Simulation summary

rutile tin dioxide (P42/mnm), Pd_Sn, charge -1, spin 1/2, about C2h symmetry, nucleus: Pd with 6 O at 2.03 to 2.19 Å, part of the defect and with the most spin / r2SCAN on HSE06 geometries / integrated spin magnetization in the atom's Voronoi volume: 0.640 electrons
the aqueous cleavage of the Si-Ge bond of SiH2(GeH3)-GeH3 (a cluster model of SiGe) by HF, 2 further explicit waters, etchant at 1 mol/L, associative path / LC-ωPBE-D3(BJ)/SMD//B3LYP-D4 (remark: this method missed its lab check; the change with temperature is unreliable; ωB97M-V's barriers for Ge and SiGe are far above those from measured etch rates) / per-bond log10 TST rate (rate in s⁻¹) for 1 M etchant at T = 80 °C: -6.0
SiO2 α-quartz (0001) with 9.7 geminal Si–OH per nm², following replacement of 9.7 OH per nm² with Cl, one impact of a neutral 25 eV Ar atom, perpendicular incidence, path 1.93 Å from Cl lying 0.7 Å above the top and 0.54 Å from O lying 1.4 Å below the top, slab temperature 0 K / r2SCAN+rVV10 on r2SCAN geometries (remark: not checked against measurements; a longer run might end differently; one trajectory, not a mean; too near zero to tell its sign) / irreversible energy change: relaxed slab with the Ar and all ejecta at rest, over the untouched slab and the free projectile: -0.08 eV
bare Si(100)-p(2×2) with buckled dimers, reaction SiH3(NiPr2) → SiH3* + NiPr2* (dissociative adsorption), 1.18 nm² supercell / transition-state theory on HSE06-D3(BJ)//r2SCAN+rVV10 (remark: r2SCAN+rVV10 missed its lab check on barriers; the path was followed in a higher electronic state) / log10 k for the surface reaction of the adsorbed reactant (k in s⁻¹, 100 °C): 7.5 / log10 k for the surface reaction of the adsorbed reactant (k in s⁻¹, 200 °C): 8.5 / log10 k for the surface reaction of the adsorbed reactant (k in s⁻¹, 300 °C): 9.2 / log10 k for the surface reaction of the adsorbed reactant (k in s⁻¹, 400 °C): 9.7
bare Ir(111), Al atom (bonded to 3 N, and to Ir of the surface) of intact adsorbed Al(NMe2)3, coverage 0.98 per nm² / r2SCAN ΔSCF on r2SCAN+rVV10 geometries (remark: not checked against measurements) / core-level Al 2p3/2 binding-energy shift (relative to Al bonded to 3 N in gaseous Al(NMe2)3, after adding the adsorbate-free surface's work function): -0.65 eV / initial-state part of the Al 2p3/2 shift (relative to Al bonded to 3 N in gaseous Al(NMe2)3, after adding the adsorbate-free surface's work function): 1.77 eV / final-state (screening) part of the Al 2p3/2 shift (relative to Al bonded to 3 N in gaseous Al(NMe2)3, after adding the adsorbate-free surface's work function): -2.42 eV
Si,Ce-codoped polar orthorhombic Hf0.5Zr0.5O2 (Pca2₁) with 3.12% Si and 3.12% Ce on the cation sites, no applied stress, one SQS realization with cell contents Hf15Zr15SiCeO64 / PBEsol / εr^S (static, mean): 24.9 / static dielectric tensor component ε11 at fixed strain, with 1 along the long axis a: 21.8 / strain-clamped static dielectric constant εbb: 26.7 / static dielectric constant parallel to the polarization axis c at constant strain: 26.2
amorphous Ga-Zn oxide (Ga:Zn = 1:1), O atom (bonded to 3 Ga at 1.86 to 1.89 Å), defect-free, quenched sample 8 / LAK on r2SCAN geometries (remark: such values missed their lab check; a learned potential made the glass) / ¹⁷O C_Q: 5.03 MHz
(001)-oriented polar orthorhombic Hf0.5Zr0.5O2 (space group Pca2_1) between short-circuited (110)-oriented tungsten electrodes, 8 cation planes thick, ordered alloy, bcc W strained to fit the film, abrupt single-domain model, polarization counted from cubic fluorite, with Sr in place of all the outermost cations and 1 O removed for each outermost cation at its top interface / r2SCAN+rVV10 (remark: not checked against measurements) / average electron barrier of the two contacts, poled up minus poled down: 0.67 eV / first-order offset voltage applied to the top electrode to make Pup and P_down equally stable: 0.12 V